With PET-OMat-S (machine-learned potential), we obtain for B$_{2}$Ir$_{5}$Mg$_{2}$Ni (P4/mbm) an E$_{f}$ of -0.4 eV atom⁻¹.

With DFT-PBEsol, we obtain for a Cd$_\text{Sc}$ center in ordered Sc$_{0.5}$Ga$_{0.5}$N (R$\bar{3}$m) (sublattice concentration 1/7) a cell length a of 3.108 Å, a c of 14.91 Å, a mean distance between the dopant and its 6 nearest neighbours of 2.300 Å and a volume change per atom of 1.265 %.

With DFT-PBE, we obtain for 211 MAX phase vanadium aluminum carbide(11$\bar{2}$0) (7.2 Å thick film) (remark: doubtful: it includes the strain energy of another functional's geometry) a surface formation energy of 3.0 J/m^2.

Calculations on the (110) surface of Zr2CN (P4/mmm) (13.8 Å film) with PW91 yield a density of states at the Fermi energy of 0.255 states/eV per atom.